DFT results

* HfNbC2 (P4/mmm), on the lattice of TaNbC2: DFT-PBE ⟨d_NN⟩ 2.237 Å, average distance from the Hf site to its 6 nearest neighbors 2.239 Å
* trigonal W3TiSe5Te3 (#156): DFT (LDA) (remark: doubtful: it includes the strain energy of another functional's geometry) ΔH_f -0.49 eV per atom